DFT results

We ran PBE on MAX-phase Ti₂GaC and found that its volume is 13.8 Å³ per atom.

When Cd₂HgS₃ (cadmium mercury sulfide) (space group #156) is calculated with PET-OMAD-S (machine-learned potential), the shear modulus (Hill average) is 15.70 GPa, the Young's modulus (Hill average) is 43.33 GPa, the elastic constant C11 is 86.82 GPa, the elastic constant C12 is 49.57 GPa, the elastic constant C13 is 43.78 GPa and the elastic constant C33 is 91.24 GPa.

When GaAl₂P₂Sb (space group #8) is calculated with PBEsol, the mean distance from the Sb site to its 4 nearest neighbours is 2.624 Å.

When CdCo₂Ge (cadmium cobalt germanide) (space group #225) is calculated with LDA (VWN), the net magnetic moment is 0.06 μB per atom.

We ran PBEsol on HfRuN (hafnium ruthenium nitride) (space group #156) and found that its bulk modulus is 221 GPa.

When niobium arsenide (NbAs) (space group #194) is calculated with SCAN, the density of states within about 0.2 eV of the Fermi level is 0.446 states/eV per atom and the mean Fermi velocity is 2.700 10⁵ m/s.

We ran PET-OMat-S (machine-learned potential) on intermetallic LaZn (space group #221) (biaxial ε_∥ = -0.5%, (110) plane) and found that its energy relative to the unstrained cell is 0.336 meV/atom and its mean in-plane stress, positive in tension is -0.427 GPa.

We ran PBEsol on ordered SnSb₀.₂₅As₀.₇₅ (space group #221) and found that its bulk modulus is 70 GPa.

When Hg₂S (mercury sulfide) (space group #224) is calculated with MACE-MPA-0 (machine-learned potential), the volume is 41.0 Å³ per atom.

We ran PBEsol on CsCl-type CuY and found that its volume is 20.1 Å³ per atom.

We ran revPBE on intermetallic PdRh (space group #123) (remark: doubtful: it includes the strain energy of another functional's geometry) and found that its energy of mixing from Pd and Rh in the Fm-3m structure is 106.5 meV/atom.

When Al₃BN₄ (space group #8) is calculated with PBEsol, the mean distance from Al to its 4 nearest neighbours is 1.870 Å and the mean distance from B to its 4 nearest neighbours is 1.690 Å.